DFT results

PBE run on NiSi (P63/mmc) finished: formation energy = -0.40 eV atom⁻¹ [observed: NiSi (Pnma): formation enthalpy -20.5 kcal/mol (298 K)]
LDA run on Hg3In2S6 (P3m1) finished: formation energy = -0.58 eV atom⁻¹
PBE run on Ca2AgGa (Amm2, orthorhombic) finished: formation energy = -0.37 eV atom⁻¹
PBEsol run on YSi2NbO8 (I-4) finished: formation energy = -2.99 eV atom⁻¹